Calculated properties

* monoclinic Bi4 Fe2 O9 in C2, #5: r2SCAN+rVV10 volume 16 Å³ per atom
* triclinic C1 O6 Pt1 Sn1 in P1, #1: r2SCAN+rVV10 volume 11 Å³ per atom
* monoclinic Cs1 Fe1 H7 Mg1 in C2, #5: r2SCAN meta-GGA volume 12 Å³ per atom
* triclinic Au1 Bi1 O5 S1 in P-1, #2: r2SCAN+rVV10 volume 14 Å³ per atom
* orthorhombic SiSe (silicon monoselenide) in F222, #22: r2SCAN+rVV10 volume 25 Å³ per atom
* monoclinic Nb1 O4 Os1 in Pc, #7: r2SCAN meta-GGA volume 11 Å³ per atom
* trigonal Co2 Nb1 Te6 in P-3m1, #164: r2SCAN+rVV10 volume 24 Å³ per atom
* monoclinic Cu1 La3 O5 in P21/m, #11: r2SCAN meta-GGA volume 17 Å³ per atom
* orthorhombic MgGeP2 (magnesium germanium diphosphide) in Pna21, #33: HSE06 hybrid DFT volume 22 Å³ per atom
* monoclinic NbSe (niobium monoselenide) in C2/m, #12: r2SCAN+rVV10 volume 19 Å³ per atom
* rhombohedral Cu1 Mg1 Mn1 Pt1 Se4 in R3m, #160: r2SCAN+rVV10 volume 20 Å³ per atom
* rhombohedral In1 Sb1 Sn2 in R3m, #160: r2SCAN+rVV10 volume 35 Å³ per atom